First-principles data

compound & symmetry & method & maximum static nonlinear optical coefficient d over all directions for parallel polarisations [pm/V] & static powder SHG coefficient [pm/V] \\
\hline
NaPbZrVO6 & R3m, #160 & r2SCAN, static, by perturbation theory & 30.91 & 16.99 \\